Computed values

| Formula | Theory | Remark | Reaction energy with each species adsorbed separately [eV] |
|---|---|---|---|
| elementary step Ta(NH2)F4(ad) → TaF4(ad) + NH2(ad) on ε-TaN(10-11) terminated by N atoms | optB88-vdW//rev-vdW-DF2 | this method puts whole depositions too far uphill | -0.73 |